Task: estimate the r2SCAN+rVV10 result for a-ZnO-HfO2-SnO2-In2O3 (18.3 mol% HfO2, 17.2 mol% SnO2 and 7.5 mol% In2O3, balance ZnO) (remark: a learned potential made the glass; this method failed its lab check; its conductivities tend to be low).
Answer: Allen-Feldman thermal conductivity (600 K) 0.931 W/(m K)

Task: estimate the r2SCAN with HSE06's shift result for a-In0.73Sn0.27O1.635 (remark: a learned potential made the glass).
Answer: refractive index at 633 nm 2.132

Q: What does HSE06 give for substitutional Se on the O site (SeO) in a-Hf0.3333O0.6667 (arithmetic mean over sites) (remark: this method missed its lab check; a learned potential made the glass; only 1 of 6 sites gave a value)?
A: The vertical level above valence band (charge 0 to -1) is 5.66 eV and the vertical level below conduction band (charge 0 to -1) is 0.10 eV.

Q: What does r2SCAN+rVV10 give for a-Si0.63Al0.37OxNy (N/(N+O) = 0.24) (remark: a learned potential made the glass)?
A: The electronic dielectric constant is 2.75 and the static dielectric constant is 6.24.

Task: estimate the r2SCAN result for substitutional P on the Si site (PSi) in a-Si0.4N0.4O0.2 (average over sites, Fermi level at the valence band maximum, elemental references black phosphorus and silicon) (remark: the same calculation in HSE06 failed its lab check in oxides; a learned potential made the glass).
Answer: formation energy (charge +1) 0.97 eV, formation energy (charge 0) 3.52 eV and formation energy (charge -1) 5.68 eV

Task: estimate the r2SCAN+rVV10 result for a-Te53Si25Ge22 (remark: a learned potential made the glass; this method failed its lab check; its conductivities tend to be low).
Answer: Allen-Feldman thermal conductivity (100 K) 0.127 W/(m K), Allen-Feldman thermal conductivity (150 K) 0.133 W/(m K), Allen-Feldman thermal conductivity (200 K) 0.136 W/(m K), Allen-Feldman thermal conductivity (250 K) 0.137 W/(m K), Allen-Feldman thermal conductivity (400 K) 0.139 W/(m K) and Allen-Feldman thermal conductivity (500 K) 0.139 W/(m K)

Q: What does r2SCAN+rVV10 give for amorphous La59Hf31Pb5Te5 oxide (remark: a learned potential made the glass)?
A: The harmonic heat capacity (100 K) is 0.151 J/(g K), the harmonic heat capacity (150 K) is 0.211 J/(g K), the harmonic heat capacity (200 K) is 0.253 J/(g K), the harmonic heat capacity (250 K) is 0.282 J/(g K), the harmonic heat capacity (300 K) is 0.302 J/(g K) and the harmonic heat capacity (400 K) is 0.326 J/(g K).

Q: What does r2SCAN+rVV10 give for amorphous Ti62Mg38 oxide (remark: a learned potential made the glass; this method failed its lab check; its conductivities tend to be low)?
A: The Allen-Feldman thermal conductivity (100 K) is 0.566 W/(m K), the Allen-Feldman thermal conductivity (150 K) is 0.851 W/(m K), the Allen-Feldman thermal conductivity (200 K) is 1.06 W/(m K), the Allen-Feldman thermal conductivity (250 K) is 1.20 W/(m K), the Allen-Feldman thermal conductivity (400 K) is 1.43 W/(m K) and the Allen-Feldman thermal conductivity (500 K) is 1.50 W/(m K).

Q: What does r2SCAN+rVV10 give for amorphous Ge23Se42Te35 (remark: a learned potential made the glass)?
A: The harmonic heat capacity (100 K) is 0.193 J/(g K), the harmonic heat capacity (150 K) is 0.224 J/(g K), the harmonic heat capacity (200 K) is 0.239 J/(g K), the harmonic heat capacity (250 K) is 0.247 J/(g K), the harmonic heat capacity (300 K) is 0.252 J/(g K) and the harmonic heat capacity (400 K) is 0.257 J/(g K).

Q: What does r2SCAN+rVV10 give for amorphous Si24Ge22S48Te6 (remark: a learned potential made the glass)?
A: The harmonic heat capacity (100 K) is 0.266 J/(g K), the harmonic heat capacity (150 K) is 0.350 J/(g K), the harmonic heat capacity (200 K) is 0.406 J/(g K), the harmonic heat capacity (250 K) is 0.443 J/(g K), the harmonic heat capacity (300 K) is 0.468 J/(g K) and the harmonic heat capacity (400 K) is 0.498 J/(g K).

Task: estimate the r2SCAN+rVV10 result for a-Si0.83Ca0.17OxNy (N/(N+O) = 0.05) (remark: a learned potential made the glass).
Answer: Cahill-Pohl minimum thermal conductivity at 300 K 1.1 W/(m K), Cahill-Pohl minimum thermal conductivity at high temperature 1.2 W/(m K), longitudinal speed of sound 5.96 km/s and transverse speed of sound 3.45 km/s

Q: What does r2SCAN give for Fe73B20Ni7 metallic glass (remark: a learned potential made the glass)?
A: The harmonic heat capacity (100 K) is 0.230 J/(g K), the harmonic heat capacity (150 K) is 0.331 J/(g K), the harmonic heat capacity (200 K) is 0.393 J/(g K), the harmonic heat capacity (250 K) is 0.431 J/(g K), the harmonic heat capacity (300 K) is 0.456 J/(g K) and the harmonic heat capacity (400 K) is 0.485 J/(g K).

Task: estimate the r2SCAN+rVV10 result for a-ZrO2-HfO2-Sc2O3-Ta2O5 (17.3 mol% HfO2, 8.1 mol% Sc2O3 and 7.5 mol% Ta2O5, balance ZrO2) (remark: a learned potential made the glass).
Answer: harmonic heat capacity (100 K) 0.156 J/(g K), harmonic heat capacity (150 K) 0.243 J/(g K), harmonic heat capacity (200 K) 0.312 J/(g K), harmonic heat capacity (250 K) 0.362 J/(g K), harmonic heat capacity (300 K) 0.399 J/(g K) and harmonic heat capacity (400 K) 0.445 J/(g K)

Q: What does r2SCAN+rVV10 give for a-S58Sb24Ge18 (remark: a learned potential made the glass; this method failed its lab check; its conductivities tend to be low)?
A: The Allen-Feldman thermal conductivity (600 K) is 0.181 W/(m K).

Q: What does r2SCAN give for amorphous Al2O3-doped SiO2 (11.7 mol% Al2O3) (remark: a learned potential made the glass)?
A: The static dielectric constant is 4.255.

Q: What does r2SCAN give for amorphous In2O3/ZnO/Ga2O3-doped SnO2 (12.4 mol% In2O3, 5.9 mol% ZnO and 5.3 mol% Ga2O3) (remark: a learned potential made the glass)?
A: The static dielectric constant is 14.293.